Simulation summary

We ran r2SCAN meta-GGA on Pd2NiAu(110) surface (#123) (7.9 Å thick layer) and found that its density of states within about 0.2 eV of the Fermi level is 0.686 states/eV per atom, its spin polarisation near the Fermi level is -63.20 % and its largest spin moment on one atom is 1.291 μB.

When MnAu2Ag6(100) surface (#12) (11.7 Å thick layer) is calculated with HLE17, the density of states within about 0.2 eV of the Fermi level is 0.336 states/eV per atom, the spin polarisation near the Fermi level is -5.76 % and the largest spin moment on one atom is 4.315 μB.

When a (001)-oriented film of InSe (with a thickness of about 9 Å) is calculated with rMS-RPBEl, the density of states within about 0.2 eV of the Fermi level is 0.340 states/eV per atom.

When B19 WIr is calculated with LDA (VWN), the density of states within about 0.2 eV of the Fermi level is 0.621 states/eV per atom and the mean Fermi velocity is 5.826 10⁵ m/s.

When IrGe2(110) surface (#225) (8.4 Å thick layer) is calculated with r2SCAN meta-GGA, the density of states within about 0.2 eV of the Fermi level is 0.467 states/eV per atom.

We ran DFT-LDA on BaCa(001) surface (#129) (9.0 Å thick layer) and found that its density of states within about 0.2 eV of the Fermi level is 1.114 states/eV per atom.

We ran r2SCAN meta-GGA on the (10-10) surface of Sc3AgIn2 (P-3m1) (4.3 Å film) and found that its density of states within about 0.2 eV of the Fermi level is 1.079 states/eV per atom.

We ran r2SCAN+SOC on Ti4Ru (R-3m) and found that its density of states within about 0.2 eV of the Fermi level is 0.880 states/eV per atom.

When the (001) surface of Zr3Zn4In2 (C2/m) (14.7 Å film) is calculated with HSE06 hybrid DFT, the density of states within about 0.2 eV of the Fermi level is 0.334 states/eV per atom.

We ran HISS on a (10-10) film of Sc3Pt2Ga3 (about 12 Å thick (on the ordered crystal's own axes), with Pd for the outermost Pt) (remark: doubtful) and found that its density of states within about 0.2 eV of the Fermi level is 0.435 states/eV per atom.

When Ni2HfGe2(100) surface (#129) (7.5 Å thick layer) is calculated with r2SCAN+rVV10, the density of states within about 0.2 eV of the Fermi level is 0.577 states/eV per atom.

We ran HISS+SOC on TiSe2 (#166) and found that its density of states within about 0.2 eV of the Fermi level is 0.059 states/eV per atom.

We ran DFT-LDA on Y3Cu2(100) surface (#65) (6.6 Å thick layer) and found that its density of states within about 0.2 eV of the Fermi level is 1.420 states/eV per atom.

We ran DFT (PBEsol) on Sr5AgO6(010) surface (#12) (15.8 Å thick layer) and found that its density of states within about 0.2 eV of the Fermi level is 0.260 states/eV per atom.

We ran r2SCAN meta-GGA on UWC2(001) surface (#62) (5.5 Å thick layer) and found that its density of states within about 0.2 eV of the Fermi level is 0.986 states/eV per atom.

We ran r2SCAN meta-GGA on the (100) surface of Fe2Co5Ge (Pbam) (9.7 Å film) and found that its density of states within about 0.2 eV of the Fermi level is 0.471 states/eV per atom, its spin polarisation near the Fermi level is -21.02 % and its largest spin moment on one atom is 3.230 μB.

We ran r2SCAN+rVV10+SOC on the (001) surface of Hf2Ti2N3 (C2/m) (15.2 Å film) and found that its density of states within about 0.2 eV of the Fermi level is 0.504 states/eV per atom.

When Hf2C (#166) is calculated with DFT (PBEsol), the density of states within about 0.2 eV of the Fermi level is 0.548 states/eV per atom and the mean Fermi velocity is 3.945 10⁵ m/s.

When Sc2Pt3Sn(10-10) surface (#164) (4.0 Å thick layer) is calculated with vdW-DF3-opt2 (remark: doubtful), the density of states within about 0.2 eV of the Fermi level is 0.596 states/eV per atom.

We ran DFT (PBEsol) on the (100) surface of TiTa (Cmmm) (4.6 Å film) (remark: doubtful) and found that its density of states within about 0.2 eV of the Fermi level is 1.649 states/eV per atom.

When the (10-11) surface of PtAg (R-3m) (9.6 Å film) is calculated with r2SCAN+SOC, the density of states within about 0.2 eV of the Fermi level is 0.674 states/eV per atom.

We ran vdW-DF2 on TaMn2B4(010) surface (#71) (7.8 Å thick layer) and found that its density of states within about 0.2 eV of the Fermi level is 0.494 states/eV per atom, its spin polarisation near the Fermi level is -4.14 % and its largest spin moment on one atom is 2.311 μB.

We ran HSE06 hybrid DFT on the (10-10) surface of FeCo4 (P-3m1) (8.5 Å film) and found that its density of states within about 0.2 eV of the Fermi level is 0.227 states/eV per atom, its spin polarisation near the Fermi level is 1.24 % and its largest spin moment on one atom is 3.218 μB.

When Hf2NiSi2(010) surface (#12) (7.7 Å thick layer) is calculated with HSEsol, the density of states within about 0.2 eV of the Fermi level is 0.435 states/eV per atom.